DFT results

When Se atom adsorption on the (111) surface of Cu (space group #225) (unreconstructed vicinal (332), close-packed B-type steps (triangular microfacet), terrace width 11.7 Å, one Se per 7.6 Å of step length, Se at a step site bound to 2 step-edge, 1 step-foot and 2 terrace Cu) is calculated with RPBE on rescaled PBEsol geometries (remark: not checked against measurements), the ΔE vs. lowest-energy terrace site is -0.22 eV.
When H atom adsorption on the (0001) surface of Ru (space group #194) (close-packed A step with fourfold microfacet, stepped (01-19) without reconstruction (A and B steps alternate, average terrace width 10.5 Å), H* in a terrace-center hcp hollow, 3-fold coordinated by terrace Ru, 8.1 Å of step per H*) is calculated with RPBE on rescaled PBEsol geometries (remark: not checked against measurements), the ΔE vs. lowest-energy terrace site is 0.08 eV.
We ran RPBE on rescaled PBEsol geometries on S atom adsorption on the (111) surface of Ag (space group #225) (unreconstructed vicinal (557) surface with A-type steps (close-packed, square microfacet), terrace width 14.1 Å, one S per 8.6 Å of step length, S in the hcp hollow site at the terrace center, bound to 3 terrace Ag atoms) (remark: not checked against measurements; sensitive to the k-mesh) and found that its ΔE vs. lowest-energy terrace site is 0.13 eV.
When H atom adsorption on the (111) surface of Pt (space group #225) (H in a mid-terrace hcp site on unreconstructed vicinal (332), coordinated to 3 terrace Pt, close-packed B-type steps (triangular microfacet), terrace width 12.8 Å, one H per 8.3 Å of step) is calculated with RPBE on rescaled PBEsol geometries (remark: not checked against measurements; a single point with large forces left, so relaxing it would change the energy), the ΔE vs. lowest-energy terrace site is 0.11 eV.